Simulation summary

Formula & Space group & System & Method & Remark & Result \\
\hline
CBTSe(10-12) surface & #152 & - & DFT (r2SCAN) & - & IP 5.05 eV \\
YHfF₇ & #4 & - & r²SCAN0 & - & total magnetic moment per atom 0.00 μ_B/atom \\
Sr2ZnO3 & C2/c & - & DD-r²SCANH with spin-orbit coupling & - & computed E_g 5.43 eV \\
YRhGa₃Ge(010) surface & #63 & - & DFT (r2SCAN) & - & surface energy 1.10 J/m2 \\
BaCaTi₂O₆ & #25 & - & HSE06 with spin-orbit coupling where it matters, at 300 K & - & hole density-of-states effective mass (HSE06) 2.65 m0 \\
Rb₂Sn₂O₃ & #62 & - & r²SCAN+rVV10 & - & phononic thermal conductivity κ_ph parallel to the crystallographic a axis at 300 K from the BTE at the r2SCAN level 0.41 W/m·K; κ_lat,b (300 K, BTE, r2SCAN) 1.96 W/m·K; r2SCAN BTE lattice thermal conductivity along c at 300 K 1.04 W/m·K; phonon MFP at 50% of cumulative κ_L at 300 K from the Boltzmann transport equation with r2SCAN 15.8 nm; isotropic average of the lattice thermal conductivity tensor at 300 K without isotopic disorder (phonon Boltzmann equation, r2SCAN meta-GGA) 1.14 W/m·K; r2SCAN BTE 4ph share of heat-carrying phonon scattering at T = 300 K 10.5 % \\
Sc₃MgIn₄ & #139 & - & DFT-PBEsol & - & ΔE_f -0.43 eV per atom \\
AcIr₃Ga₂ & #191 & - & DFT (r2SCAN) & - & atomic volume 18.1 Å^3/atom \\
HfTa₂(11-20) surface & #194 & - & DFT (r2SCAN) & - & workfunction 3.63 eV \\
Y₂MnFeO₆ & #14 & - & r²SCAN+U & - & atomic volume 11.3 Å^3/atom \\
orthorhombic silicon diarsenide & #55 & - & rev-vdW-DF2 & - & total magnetic moment per atom 0.00 μ_B/atom \\
Ag₄Mn₃O₈ & #155 & - & r²SCAN+U & - & atomic volume 11.8 Å^3/atom \\
Pr₂PdO₄ & #139 & - & hybrid DFT (HSE06) & 4f levels left out & computed direct gap E_g^dir 1.29 eV \\
In₂SiO₅ & #58 & - & hybrid DFT (HSE06) & - & computed E_g 3.88 eV \\
Hf₃ZrO₈ & #1 & - & DFT (r2SCAN) & - & atomic volume 11.6 Å^3/atom \\
LuWO₄ & #13 & - & r²SCANh & - & computed E_g 1.28 eV \\
Rb₂ZrSi₃O₉ & #176 & - & DFT (r2SCAN) & - & mass density 3.67 g/cm³; energy above the convex hull of competing phases -24 meV per atom; cohesive energy E_c 6.19 eV per atom \\
BaSrCu4V4O16 & I-42d & - & r²SCAN+U & - & maximum local moment m_max 0.71 μ_B; magnetisation μ_0M 0.00 T; magnetic energy difference ΔE = E_other − E_FM (lowest-energy other order) -14 meV per magnetic atom \\
Cu₇Ag & #225 & - & DFT (r2SCAN) & - & ΔE_f 0.07 eV per atom \\
SrCaNi(PO₄)₂(001) surface & #2 & - & r²SCAN+U & - & surface energy 0.61 J/m2 \\
HoRuSi₂ & #11 & - & DFT (r2SCAN) & - & ΔE_f -0.89 eV per atom \\
Sr₃TaAs₃O & #62 & temperature: 300, mass of: Ta, mass: 30.0 & Boltzmann equation in r²SCAN, with Ta's mass set to 30 & - & coherence fraction κ_C/(κ_P + κ_C) at 300 K from r2SCAN BTE calculations with one element's mass modified 4.66 %; four-phonon contribution to the total scattering rate of heat-carrying phonons at 300 K with one element's mass modified (BTE, r2SCAN) 10.0 %; phonon MFP at 50% κ_L accumulation at 300 K from the r2SCAN BTE with the atomic mass of one element modified 26.9 nm; a-axis lattice thermal conductivity κ_lat at 300 K with mass substitution on one element (r2SCAN, phonon BTE) 5.33 W/m·K; b-axis lattice thermal conductivity at 300 K (BTE, r2SCAN) with the atomic mass of one element changed 3.58 W/m·K; c-axis lattice thermal conductivity at 300 K from the Boltzmann transport equation in r2SCAN with the atomic mass of one element altered 2.05 W/m·K \\
ScOsB₂ & #62 & - & r²SCAN, with independent particles & - & film extinction coefficient at 365 nm 2.23; film refractive index at 365 nm 3.13 \\
La₃BiS₆ & #148 & - & DFT (r2SCAN) & - & bulk modulus K 60 GPa \\
NaSbP₂Se₆ & #4 & - & r²SCAN+rVV10 & - & atomic volume 25.5 Å^3/atom \\
Mg₂ScSbO₆ & #146 & - & Boltzmann equation in r²SCAN & - & relative coherence contribution to the lattice thermal conductivity at 300 K (BTE, r2SCAN) 2.46 %; ratio of κ_L in the most conductive direction to that in the least conductive at 300 K (Boltzmann transport, r²SCAN) 1.03; lattice thermal conductivity along the least conductive direction at 300 K (BTE, r2SCAN) 11.76 W/m·K; average frequency-normalised phonon linewidth at 300 K (Boltzmann transport, r2SCAN) 1.12 %; average lattice thermal conductivity at 300 K (r2SCAN) 11.99 W/m·K \\
NiPdSi₂ & #26 & - & anisotropic Eliashberg theory in r²SCAN & - & anisotropic Eliashberg T_c (r2SCAN, with any spin-orbit correction) 0.1 K \\
Na₄CuO₃ & #9 & - & r²SCAN+U & - & phonon mean free path at 50% cumulative lattice thermal conductivity at 300 K (BTE, r2SCAN+U) 1.6 nm; 4-phonon to total scattering rate ratio τ_4ph⁻¹/τ_tot⁻¹ for heat-carrying modes (phonon BTE, r2SCAN+U, 300 K) 26.0 %; fraction of bulk lattice thermal conductivity retained at a grain size of 50 nm (300 K, r2SCAN+U) 93.9 % \\
YMn₄In₄Al₄ & #139 & - & DFT (r2SCAN) & - & atomic volume 18.3 Å^3/atom \\
TiW₂Re(010) surface & #71 & - & DFT (r2SCAN) & - & surface energy 3.29 J/m2 \\
MgSb₂Te₄ & #166 & - & vdW-DF3-opt2 & - & atomic volume 31.0 Å^3/atom \\
Lu6WO12 & R-3 & temperature: 300 & DFT (r2SCAN) & - & largest principal value of the r2SCAN BTE lattice thermal conductivity tensor at 300 K 4.85 W/m·K; isotropic average of the lattice thermal conductivity tensor at 300 K without isotopic disorder (phonon Boltzmann equation, r2SCAN meta-GGA) 4.23 W/m·K; r2SCAN BTE 4ph share of heat-carrying phonon scattering at T = 300 K 13.4 %; phonon MFP at 50% of cumulative κ_L at 300 K from the Boltzmann transport equation with r2SCAN 53.6 nm; phononic thermal conductivity κ_ph parallel to the crystallographic a axis at 300 K from the BTE at the r2SCAN level 3.92 W/m·K; κ_lat,b (300 K, BTE, r2SCAN) 3.92 W/m·K \\